Computed values

formula & space group & method & result \\
\hline
VCrKBr₆ & P3̄1c & r2SCAN+U+rVV10 & effective density of valence states at 300 K 1.4e+21 per cm³; distance to the next valence band of its spin 0.00 eV; distance to the valence top of the other spin 1.54 eV \\
Hf2Ni2Ga & Cmmm & DFT (r2SCAN) & formation energy -0.54 eV/atom \\
C₁₆H₂₂F₄I₂N₂ & P1̄ & r2SCAN+rVV10 & energy above hull 241 meV/atom; cohesive energy 4.41 eV/atom; density 2.14 g/cm³; formation energy with spin-orbit coupling -0.257 eV/atom \\
BeMgS₂ & I4̄2d & DFT (r2SCAN) & gap slope with pressure -37.9 meV/GPa; calculated gap slope with log volume 2.86 eV; calculated least direct gap slope with log volume 2.86 eV; hydrostatic bulk modulus 75.4 GPa \\
AgGdGe & P6̄2m & hybrid DFT (HSE06) & calculated band gap 0.00 eV \\
Mg2Co3O8 & P63mc & r2SCAN+U & bulk modulus 165 GPa \\
BiSc6S4 & Cmcm & DFT (r2SCAN) & electrons per atom (filled shells, S 3p) 4.7; band centre from the Fermi level (filled shells, S 3p) -5.71 eV \\
C₁₀H₁₀Cl₂CuN₂ & P2₁/c & r2SCAN+rVV10 & mean electron effective mass 26.00 m_e \\
Pd8Cu3Au8 & P-1 & DFT (r2SCAN) & resistivity times mean free path along worst axis 14.5 ×10⁻¹⁶ Ω m² \\
Zr₅Si₂Bi₂ & Cmce & DFT (r2SCAN) & states at the Fermi level 0.65 per eV per atom \\
CsSi₂BO₆ & I4₁/acd & DFT (r2SCAN) & electrons per atom (filled shells, Cs 5p) 5.9; band centre from the valence band top (filled shells, Cs 5p) -5.91 eV; electrons per atom (filled shells, Si 3p) 1.0; band centre from the valence band top (filled shells, Si 3p) -4.97 eV; electrons per atom (filled shells, B 2p) 1.1; band centre from the valence band top (filled shells, B 2p) -5.61 eV \\
LuSrGe₄N₇ & P6₃mc & DFT (r2SCAN) & hole mass (in the ab plane) 5.3 m_e; hole mass (along c) 1.1 m_e \\